| Formula | Symmetry | System | Functional | Remark | Result |
|---|---|---|---|---|---|
| Pd3Ag | Pm-3m | -2.25% biaxial strain in the (001) plane | MACE-MPA-0 (machine-learned potential) | without LO-TO splitting | top optical phonon 191 cm⁻¹ |
| LiLuNiSn | F-43m, cubic | (001) biaxial strain, ε = +1% | GGA-PBEsol | - | energy relative to the unstrained cell 1.637 meV/atom; mean in-plane stress, positive in tension 1.763 GPa |
| dilithium oxide | Fm-3m, cubic | +4.5% [001] uniaxial strain | rigid-ion Morse (force field) | - | energy relative to the unstrained cell 5.848 meV/atom; uniaxial stress, positive in tension 5.290 GPa |
| Cd2Zn2S3Te | Amm2 | at 4 GPa | DFT-LDA | - | volume 22.2 Å³ per atom |